Computed values

ZrSc$_{2}$Ba$_{3}$SO$_{8}$ [C2/m] by MACE-MPA-0 (machine-learned potential) => ΔH$_{f}$ -3.0 eV/atom
Ag$_{2}$AuPt [P4mm] by RPA@r²SCAN => ΔH$_{f}$ 0.0 eV/atom
Mn2CoIn [F-43m] by mBEEF (remark: not the ground state) => ΔH$_{f}$ 0.1 eV/atom
ordered In$_{0.2}$Al$_{0.8}$Sb [I-4] by DFT (PBEsol) => ΔH$_{f}$ -0.1 eV/atom
Zn$_{2}$AgY$_{3}$ [P-3m1] by PET-OMAD-S (machine-learned potential) => ΔH$_{f}$ -0.4 eV/atom
ordered BaZn$_{0.5}$Cd$_{0.5}$ [P4/mmm] by LAK => ΔH$_{f}$ -0.3 eV/atom
Nb$_{6}$CN$_{5}$ [P-31m] by hybrid DFT (HSE06) => ΔH$_{f}$ -1.2 eV/atom
Ru$_{2}$WMg [P4/mmm] by PET-OMat-S (machine-learned potential) => ΔH$_{f}$ -0.1 eV/atom
AlZr$_{2}$Ti [I4/mmm] by optB88-vdW => ΔH$_{f}$ -0.2 eV/atom
ordered Sn$_{0.75}$Si$_{0.25}$O$_{2}$ [Immm] by PBEsol+D3(BJ) (remark: doubtful: it includes the strain energy of another functional's geometry) => ΔH$_{f}$ -1.9 eV/atom
ThLi$_{2}$K$_{2}$S$_{4}$ [C2/m] by SevenNet-l3i5 (machine-learned potential) => ΔH$_{f}$ -1.6 eV/atom
InCd$_{2}$AgSe$_{4}$ [Cm] by hybrid DFT (HSE06) => ΔH$_{f}$ -0.6 eV/atom
Al$_{4}$LuY$_{3}$ [Im-3m] by DFT (PBEsol) => ΔH$_{f}$ -0.4 eV/atom
CuZr$_{2}$Sc$_{2}$ [I4/mmm] by MACE-MPA-0 (machine-learned potential) => ΔH$_{f}$ -0.1 eV/atom
Cu$_{4}$LaBa [P6/mmm] by r²SCAN+D4 (remark: doubtful: it includes the strain energy of another functional's geometry) => ΔH$_{f}$ -0.1 eV/atom
Ta$_{2}$O$_{5}$ [Cmmm] by SCAN+rVV10 => ΔH$_{f}$ -3.1 eV/atom [measured: Ta2O5 (phase not stated): formation enthalpy -2089.2 kJ/mol]